{"formula": "amorphous Ga-Zn mixed oxide with a molar Ga-to-Zn ratio of 2:1", "case": "Ga atom (bonded to 4 O; 2.68 Å from the defect) at interstitial H (charge +1; as a hydroxyl; nearest metals Ga at 2.4 Å, Zn at 2.5 Å, Zn at 2.6 Å, Ga at 2.7 Å and Ga at 3.0 Å)", "xc": "r2SCAN meta-GGA", "remark": "not checked against measurements; a learned potential made the glass; includes a lasting rearrangement of the glass; without the cell's charged background, about 0.2 eV higher per unit of positive charge; with the core hole its sign may differ", "initial-state Ga 1s binding-energy shift (relative to its element's mean in the defect-free film) [eV]": -0.33, "initial-state Ga 1s binding-energy shift (relative to the same atom without the defect) [eV]": -0.11}